Task: estimate the r2SCAN result for crystalline InGaZnO4 (R3m) containing 4.9×10²⁰ cm⁻³ of substitutional Sb on 4% of the In positions (crystal with separate Ga and Zn layers, neutral dopants in a periodic supercell, undoped r2SCAN lattice parameters, without SOC) (remark: not checked against measurements).
Answer: calculated mean energy of the Sb s in-gap level relative to the valence band maximum 1.51 eV, calculated Sb s gap-state band bottom, measured from the valence-band maximum 1.45 eV, calculated upper edge of the Sb s impurity band in the gap, above the VBM 1.56 eV, fractional occupation of the Sb s level in the band gap 100 % and antimony share of the antimony s level in the band gap 29 %

Q: What does LAK on r2SCAN geometries give for MgZnO2 (Pmc2₁) containing 6.6×10²⁰ cm⁻³ Sb dopants on Zn sites (Sb occupancy of 3.12% of the Zn sites) (ordered alloy, neutral dopants (periodic supercell), pristine r2SCAN lattice, site symmetry Cs, spin-orbit coupling excluded) (remark: not checked against measurements; another form is close in energy, and other methods may prefer it)?
A: The calculated mean energy of the Sb s in-gap level relative to the valence band maximum is 1.27 eV, the calculated Sb s gap-state band bottom, measured from the valence-band maximum is 1.18 eV, the calculated upper edge of the Sb s impurity band in the gap, above the VBM is 1.30 eV, the fractional occupation of the Sb s level in the band gap is 100 % and the antimony share of the antimony s level in the band gap is 30 %.